When the AlBr3/W(110) adsorption system is calculated with RPBE//rev-vdW-DF2 (remark: the same calculation in rev-vdW-DF2 missed its lab check; a pose with a barely broken bond is lower; some starts fell apart, so it may be short-lived), the chemisorption or physisorption energy (negative if bound) is -1.51 eV and the E_form (ref. Al(s), HBr(g), H2(g)) is -4.42 eV.

We ran DD-PBE0 on HSE06 geometries on the (F(O)–H(i)) defect complex in baddeleyite-type hafnium dioxide (charge -1, spin 1/2, on the O site with 3 Hf at a mean 2.08 Å, about C1 symmetry, nucleus: O with 3 Hf at 2.01 to 2.11 Å, 3.53 Å from the atom with the most spin) (remark: this charge is never the stable one) and found that its Fermi contact hyperfine coupling a_iso of ¹⁷O is -6.62 MHz, its oxygen-17 anisotropic hyperfine constant b, defined by A∥ = a + 2b is -3.65 MHz, its ¹⁷O quadrupole coupling constant is 1.07 MHz and its net spin within the atom's Voronoi cell is 0.059 electrons.

When a Ga atom (bonded to 4 O at 1.85 to 1.92 Å) (the higher in coupling of 2 such) in a-In–Ga–Zn–O with cation ratio In:Ga:Zn = 4:2:3 (defect-free, melt-quenched sample 2) is calculated with r2SCAN with semicore states (remark: such values missed their lab check; a learned potential made the glass), the ⁷¹Ga quadrupolar coupling constant C_Q is 17.2 MHz.

We ran rev-vdW-DF2 on an ordered monolayer of the alkene C10H20 (Si-H* + R-CH=CH2 → Si-CH2CH2R*, R = octyl) on (111) face of Si with one Si–H bond per top-layer atom (molecules packed at 3.91 per nm², 2 to a cell) and found that its N_gauche in the tails is 0 per cell, its avg. no. of bonds to substrate is 1 per molecule and its average C(molecule)–Si(surface) bond distance is 1.91 Å.

We ran ωB97M-V//ωB97X-D3(BJ) on the reaction ZrF⁺(g) → Zr⁺(g) + F(g) (remark: not checked against measurements; an atom's spin-orbit lowering may be too small) and found that its dissociation energy at 0 K is 6.15 eV.

When B interstitial at the (111) intrinsic stacking fault in cubic Rh (metallic rhodium) [Fm-3m] is calculated with r2SCAN (remark: not checked against measurements), the ΔE_seg, most favourable site in the fault, negative values favouring segregation is 0.235 eV and the segregation energy at the lowest-energy site near the fault (negative = bound) is 0.023 eV.

When the gas-phase ion-pair formation e⁻ + RhH(chd) → Rh(chd)⁺ + H⁻ + e⁻ (chd: 1,3-cyclohexadiene) is calculated with PBE0-D3(BJ)//ωB97X-D3(BJ) (remark: not checked against measurements), the 0 K thermochemical threshold energy is 8.09 eV.

We ran RPBE on a 6-atom Au cluster on the bare ZrN(100) surface (most stable configuration found, no reaction with the surface) (remark: the same calculation in r2SCAN+rVV10 missed its lab check; a larger cell may hold a lower, longer shape; the program warned about an electronic state) and found that its dissociation energy for loss of one atom as an isolated adatom is -0.30 eV.